Calculations on the reactant complex of the gas-phase reaction Al(CH3CH(CH3)O)(CH3)2 + Si(O)(OSiH3)3 → Al(CH3CH(CH3)O)(CH2)(CH3) + Si(OH)(OSiH3)3 (doublet; second reactant: a molecular model of a non-bridging oxygen, which is an Si-O radical; surface modeled: silica) with PW6B95-D3(BJ)//ωB97X-D3(BJ) (remark: not checked against measurements) yield a ΔH_298 with respect to the isolated reactants of -288.1 kJ/mol. Calculations on the product complex of the gas-phase protolysis Al(CH3CH(CH3)O)(CH3)2 + HI → Al(CH3)2I + CH3CH(CH3)OH (singlet state) with PBE0-D3(BJ)//ωB97X-D3(BJ) (remark: not checked against measurements) yield a ΔH_298 with respect to the isolated reactants of -126.7 kJ/mol. Calculations on the reactant adduct in the vapor-phase protolysis step WO₂Cl₂ + HCOOH → WO₂(HCOO)Cl + HCl (singlet state) with PW6B95-D3(BJ)//ωB97X-D3(BJ) (remark: not checked against measurements) yield a ΔH_298 with respect to the isolated reactants of -59.3 kJ/mol. Calculations on the product-complex minimum on the gas-phase potential energy surface for CH₃CH₂OH + Si(OCH₃)(OSiH₃)₃ → Si(OH)(OSiH₃)₃ + CH₃CH₂OCH₃ (singlet; second reactant: a molecular model of a methoxy group; surface modeled: silica) with PBE0-D3(BJ)//ωB97X-D3(BJ) (remark: not checked against measurements) yield a ΔH_298 with respect to the isolated reactants of -53.4 kJ/mol. Calculations on the product complex of the gas-phase ligand exchange Al(N(CH3)2)3 + AlH3 → AlH(N(CH3)2)2 + AlH2(N(CH3)2) (singlet state) with PBE0-D3(BJ)//ωB97X-D3(BJ) (remark: not checked against measurements) yield a ΔH_298 with respect to the isolated reactants of -253.1 kJ/mol. Calculations on the reactant complex of the gas-phase ligand exchange Ni(tmeda)Cl2 + AlH3 → NiH(tmeda)Cl + AlH2Cl (triplet; tmeda: tetramethylethylenediamine) with ωB97M-V//ωB97X-D3(BJ) (remark: not checked against measurements) yield a ΔH_298 with respect to the isolated reactants of -93.1 kJ/mol. Calculations on the product complex of the gas-phase reaction Hf(CH3O)(MeCp)2(CH3) + HOSiH2OSiH2OH → Hf(OSiH2OSiH2OH)(CH3O)(MeCp)(CH3) + MeCpH (singlet; second reactant: a molecular model of a pair of neighbouring silanols; surface modeled: silica; MeCpH: 1-methylcyclopentadiene) with PW6B95-D3(BJ)//ωB97X-D3(BJ) (remark: not checked against measurements) yield a ΔH_298 with respect to the isolated reactants of -70.7 kJ/mol. With ωB97M-V//ωB97X-D3(BJ) (ωB97X-V for some structures), we obtain for the prereaction complex for gas-phase formation of Ru(SiH₂Cl)(C₆H₆)Cl from Ru(C₆H₆) and SiH₂Cl₂ by oxidative addition (OA) (triplet state) (remark: not checked against measurements) a ΔH_298 with respect to the isolated reactants of -10.6 kJ/mol.